| Compound | Case | Method | Remark | Result |
|---|---|---|---|---|
| α-cristobalite SiO2(101) with 4.9 single silanols per nm² | Br atom (in Br2H2HfN; bonded to Hf; one of 2 alike) of the adsorbed product of the step O-HfBr3* + NH3 → O-HfBr2(NH2)* + HBr (earlier: HfBr4 binds at O-H and loses Br as HBr), coverage 0.61 per nm² | r²SCAN ΔSCF on r²SCAN+rVV10 geometries | its lab check passed, but had no case like this; the product may have lower forms | Br 3d5/2 core-level binding energy (CLBE, from the surface's pre-adsorption vacuum level, aligned to one measured peak) 74.98 eV |
| bare Si(100), with buckled dimers (p(2×2)) | Br atom (bonded to Si of the surface; one of 2 alike) of reacted Br2 (split into 2 × Br (on Si)), coverage 0.85 per nm² | PBEsol ΔSCF on r²SCAN+rVV10 geometries | its lab check passed, but had no case like this; other products may be lower | Br 3d5/2 core-level binding energy (CLBE, from the surface's pre-adsorption vacuum level, aligned to one measured peak) 74.10 eV |
| pristine copper (111) substrate | Br atom (bonded to 3 Cu of the surface) of reacted BrF3 (split into Br (on Cu) and 3 × F (on Cu)), surface coverage 1.14 nm⁻² | PBEsol ΔSCF on r²SCAN+rVV10 geometries | its lab check passed, but had no case like this; other products may be lower | bromine 3d5/2 electron binding energy below the Fermi level after calibration against a single experimental peak 68.74 eV |
| clean (010) face of orthorhombic NiSi (Pnma, shortest axis b) | Br atom (in Br3Si; bonded to Si, and to Ni of the surface) of reacted SiBr4 (split into Br3Si (on Ni and Si) and Br (on Si)), surface coverage 0.89 nm⁻² | PBEsol ΔSCF on r²SCAN+rVV10 geometries | its lab check passed, but had no case like this; the thin slab distorts; the surface is metastable, as it has a lower form; other products may be lower | bromine 3d5/2 electron binding energy below the Fermi level after calibration against a single experimental peak 69.68 eV |
| Ru(0001) slab with an ordered (2×2) overlayer of O adatoms in threefold hcp positions (¼ monolayer) | Br atom (bonded to 3 Ru of the surface) of adsorbed atomic Br, surface coverage 0.99 nm⁻² | PBEsol ΔSCF on r²SCAN+rVV10 geometries | - | bromine 3d5/2 electron binding energy below the Fermi level after calibration against a single experimental peak 69.22 eV |
| Mo(110)-(2×1)-O (θ = 1/2, 3-fold hollow sites) | Br atom (bonded to 3 Mo of the surface) of reacted HBr (split into Br (on Mo) and H (on Mo)), surface coverage 0.89 nm⁻² | RPBE ΔSCF on r²SCAN+rVV10 geometries | other products may be lower | bromine 3d5/2 electron binding energy below the Fermi level after calibration against a single experimental peak 69.23 eV |
| TiN(111), with a full layer of O in the places of the next N, and H on one O in three | Br atom (no bond to the surface; accepting 2 H bonds from O) of reacted HBr (split into Br (with no bond to the surface) and H (on O)), coverage 1.08 per nm² | RPBE ΔSCF on r²SCAN+rVV10 geometries | its lab check passed, but had no case like this; an idealized termination; other products may be lower | bromine 3d5/2 electron binding energy below the Fermi level after calibration against a single experimental peak 68.02 eV |
| bare RuAl(110) | Br atom (bonded to Si, and to Ru of the surface; one of 2 alike) of intact adsorbed SiBr4, coverage 1.00 per nm² | r²SCAN ΔSCF on r²SCAN+rVV10 geometries | its lab check passed, but had no case like this; at best metastable, as a reacted form is lower | bromine 3d5/2 electron binding energy below the Fermi level after calibration against a single experimental peak 70.48 eV |
| hydroxylated m-HfO2(-111) slab with 2.3 singly coordinated and 2.3 bridge-bonded OH groups per nm² of surface | Br atom (in Br3Hf; bonded to Hf, and to Hf of the surface; Br-Hf 2.66 Å, Br-surface Hf 2.87 Å) of the adsorbed product of the step O-H* + HfBr4 → O-HfBr3* + HBr, surface coverage 0.76 nm⁻² | r²SCAN ΔSCF on r²SCAN+rVV10 geometries | its lab check passed, but had no case like this; the product may have lower forms | Br 3d5/2 core-level binding energy (CLBE, from the surface's pre-adsorption vacuum level, aligned to one measured peak) 74.09 eV |
| pristine iridium (111) substrate | Br atom (bonded to 3 Ir of the surface) of reacted HBr (split into Br (on Ir) and H (on Ir)), surface coverage 0.98 nm⁻² | RPBE ΔSCF on r²SCAN+rVV10 geometries | other products may be lower | bromine 3d5/2 electron binding energy below the Fermi level after calibration against a single experimental peak 69.36 eV |